Simulation summary

Within DFT-r2SCAN, Ca2Pt6AlB (R-3m, no. 166) is found to have an average Bader volume per Ca atom of 13.0 Å³, an average Bader volume per Pt atom of 23.2 Å³, an average Bader volume per Al atom of 5.9 Å³ and an average Bader volume per B atom of 5.3 Å³.